DFT results

Ta2B (I4/m), interstitial O by r2SCAN => binding energy of a single interstitial O atom 0.82 eV, volume change on inserting one O atom 10.3 Å^3, net spin moment change of the simulation cell after inserting one oxygen atom 0.00 μB
A15 Nb3Sb, interstitial O atom (O_{i}) by r2SCAN (remark: in a cell of 16 atoms) => binding energy of a single interstitial O atom 2.32 eV, volume change on inserting one O atom 10.8 Å^3
GaGeTi4 (P-6, hexagonal), interstitial O atom (O_{i}) by r2SCAN => binding energy of a single interstitial O atom 4.58 eV, volume change on inserting one O atom 5.4 Å^3, net spin moment change of the simulation cell after inserting one oxygen atom 0.70 μB
Nb3Ni (Pm-3n), interstitial O by r2SCAN (remark: in a cell of 16 atoms) => binding energy of a single interstitial O atom 2.66 eV, volume change on inserting one O atom 8.0 Å^3
Nb3Bi (Pm-3n), interstitial O by r2SCAN (remark: in a cell of 16 atoms) => binding energy of a single interstitial O atom 2.73 eV, volume change on inserting one O atom 10.1 Å^3
O13Si3Sr4Zn3 (P-43n, cubic), O interstitial (O_{i}) by r2SCAN => binding energy of a single interstitial O atom 0.68 eV, volume change on inserting one O atom -21.8 Å^3, net spin moment change of the simulation cell after inserting one oxygen atom 0.00 μB
B12Nb11Re (Pm, monoclinic), interstitial O atom (O_{i}) by r2SCAN => binding energy of a single interstitial O atom 0.04 eV, volume change on inserting one O atom 9.7 Å^3, net spin moment change of the simulation cell after inserting one oxygen atom 0.00 μB
Ba5O9Sn2 (I4/mmm, tetragonal), O interstitial (O_{i}) by r2SCAN => binding energy of a single interstitial O atom 0.22 eV, volume change on inserting one O atom 10.8 Å^3, net spin moment change of the simulation cell after inserting one oxygen atom 0.00 μB
Sb3SiTi5 (P6_3/mcm, hexagonal), interstitial O atom (O_{i}) by r2SCAN => binding energy of a single interstitial O atom 1.86 eV, volume change on inserting one O atom 13.6 Å^3, net spin moment change of the simulation cell after inserting one oxygen atom 0.00 μB
CdO2Rb2 (P2_1/c, monoclinic), O interstitial (O_{i}) by r2SCAN => binding energy of a single interstitial O atom 0.25 eV, volume change on inserting one O atom 15.0 Å^3, net spin moment change of the simulation cell after inserting one oxygen atom 0.00 μB